Calculated properties

bare Ru(0001) surface, inhibitor layer of hexanethiol (bound by HexSH → C6H13S* + ½ H2), 1.57 nm² slab cell, inhibitor loading 0.6 molecules/nm² by r2SCAN+rVV10 -> mean length of the S-Ru bonds to the surface 2.30 Å, mean Bader charge of a molecule's largest adsorbed fragment -0.28 e, change in the cell's dipole moment from the uninhibited surface (positive if its positive end points outward) 0.76 e Å
disordered RuO2 on Ru(0001) with an OH density of 3.8 nm⁻² (ruthenium native-oxide model), full inhibitor layer of butanethiol (bound by BuSH + OH* → C4H9S* + H2O), 1.57 nm² slab cell, inhibitor loading 3.8 molecules/nm² by r2SCAN+rVV10 (remark: its electronic state is in doubt; one patch of a glass that a learned potential made; sensitive to the site) -> mean length of the S-Ru bonds to the surface 2.36 Å, mean Bader charge of a molecule's largest adsorbed fragment -0.12 e, change in the cell's dipole moment from the uninhibited surface (positive if its positive end points outward) 1.25 e Å